rhombohedral Ag3 Bi1 Cs1 Rb2 Sb1 (R3m)
functional: PBEsol
mean atomic volume: 33.8 Å³/atom

MgFeAlO4 (Imma)
functional: r2SCAN
remark: not the ground state
mean atomic volume: 9.9 Å³/atom

In4AlAs3Sb2 (Cm)
functional: r2SCAN
mean atomic volume: 29.8 Å³/atom

WTaPt2 (C2/m)
functional: r2SCAN
mean atomic volume: 15.7 Å³/atom

rock-salt GdBi
functional: PBEsol
mean atomic volume: 31.2 Å³/atom

monoclinic Cd2 Hg1 Te3 (Cc)
functional: r2SCAN
mean atomic volume: 35.4 Å³/atom

orthorhombic Ag6 Au5 Cu1 (Immm)
functional: r2SCAN
mean atomic volume: 16.9 Å³/atom

triclinic In3 S1 Se1 Te2 (P-1)
functional: PET-OMat-S (machine-learned potential)
mean atomic volume: 28.5 Å³/atom

Ti2CrGa2 (P4/mbm)
functional: PBEsol
mean atomic volume: 15.0 Å³/atom

tetragonal Be1 Hg2 Pb1 S4 (P-42m)
functional: optB86b-vdW
mean atomic volume: 24.3 Å³/atom

orthorhombic As1 Ba4 Mg4 O2 P3 (Amm2)
functional: r2SCAN
mean atomic volume: 22.7 Å³/atom

monoclinic Ta5 Zn1 (P2/m)
functional: r2SCAN
mean atomic volume: 17.4 Å³/atom

La2Pd6In (P-3m1)
functional: r2SCAN
mean atomic volume: 20.1 Å³/atom

monoclinic Cu4 Ge1 Se6 Si1 Te2 Zn2 (Pm)
functional: r2SCAN
mean atomic volume: 22.8 Å³/atom

CuNiAl3 (Cmcm)
functional: HSE06
mean atomic volume: 13.3 Å³/atom

tetragonal Fe2 Mn1 Ni1 Pt2 (P4/mmm)
functional: PBEsol
remark: not the ground state
mean atomic volume: 12.9 Å³/atom

cubic As1 P1 V6 (Pm-3)
functional: r2SCAN
mean atomic volume: 12.6 Å³/atom

tetragonal Ag3 Au1 La4 (P4/mmm)
functional: PBEsol
mean atomic volume: 26.2 Å³/atom

monoclinic Nb2 S5 Se1 W1 (Cm)
functional: r²SCAN+D3(BJ)
mean atomic volume: 19.7 Å³/atom

HfSiC2 (Pmc21)
functional: r2SCAN
mean atomic volume: 12.7 Å³/atom

tetragonal Ga2 Y1 Zn2 (P4/nmm)
functional: r2SCAN
mean atomic volume: 17.9 Å³/atom

monoclinic Cd1 Hg6 S4 Se1 Te2 (Cm)
functional: CAM-B3LYP
mean atomic volume: 29.1 Å³/atom

monoclinic Hf1 Se12 Zr3 (Cm)
functional: r²SCAN+rVV10
mean atomic volume: 24.0 Å³/atom

Pb3SSe2 (C2/m)
functional: MACE-MPA-0 (machine-learned potential)
mean atomic volume: 29.2 Å³/atom